First-principles data

RhSi (Pnma), Br migration by the interstitial mechanism, at rest Br takes a site of Si and pushes that atom out, in the fastest direction, along [010], under 1 bar each of HBr and H2, as if the solution stayed dilute and no compound formed / PBEsol + harmonic transition-state theory on rescaled r²SCAN geometries and vibrations (remark: not checked against measurements; the lowest interstitial has a host atom off its site, which may take a high barrier to reach; the small cell strains the interstitial, raising its energy; the small cell strains the saddle, raising its energy; a lower path may have been missed) / log10 permeability in atoms/(m·s) at 100 °C: -92.0 / log10 permeability in atoms/(m·s) at 400 °C: -43.5 / log10 permeability in atoms/(m·s) at 800 °C: -20.9
titanium monosilicide (TiSi) (Pnma, No. 62), diffusion of interstitial I, parallel to [100], the direction of highest diffusivity, in I2 gas at 1 bar, treated as a dilute solid solution with no compound phases, at equilibrium I replaces one Si and pushes it off its site / r²SCAN+rVV10 + harmonic transition-state theory on rescaled r²SCAN geometries and vibrations (remark: not checked against measurements; the lowest interstitial has a host atom off its site, which may take a high barrier to reach; in the undisturbed crystal it would dissolve less, bind to vacancies much more strongly and perhaps move faster; the small cell strains the interstitial, raising its energy; the small cell strains the saddle, raising its energy; one saddle of the network is mostly a move of host atoms, with an assumed prefactor) / log10 permeability in atoms/(m·s) at 100 °C: -120.5 / log10 permeability in atoms/(m·s) at 400 °C: -59.0 / log10 permeability in atoms/(m·s) at 800 °C: -30.5
zirconium carbide (ZrC) (Fm3̄m, No. 225), diffusion of interstitial F, ground state F on a C site with the C atom pushed out, 1 bar F₂, dilute limit, no compound formation / PBEsol + harmonic transition-state theory on rescaled r²SCAN geometries and vibrations (remark: not checked against measurements; reaching this path from the most stable site may cost more; beyond the dilute limit, so only a formal value) / log10 permeability in atoms/(m·s) at 100 °C: -18.8 / log10 permeability in atoms/(m·s) at 400 °C: -2.3 / log10 permeability in atoms/(m·s) at 800 °C: 5.4
niobium trialuminide (NbAl₃) (I4/mmm, No. 139), diffusion of interstitial N, along the fastest axis, which lies in the (001) plane, N₂ pressure of 1 bar, dilute-solution approximation, ignoring compound phases / r²SCAN + harmonic transition-state theory (remark: not checked against measurements) / log10 permeability in atoms/(m·s) at 100 °C: -8.0 / log10 permeability in atoms/(m·s) at 400 °C: 3.6 / log10 permeability in atoms/(m·s) at 800 °C: 9.1